Calculated properties

With r2SCAN, we obtain for WMoIrCo (Pmmm) a lattice constant a of 3.797 Å, a lattice constant b of 3.805 Å, a lattice constant c of 3.836 Å, a density of 15.91 g/cm³, a mean distance to the nearest neighbour of 2.688 Å and a shortest distance from Co to its first shell of neighbours of 2.688 Å.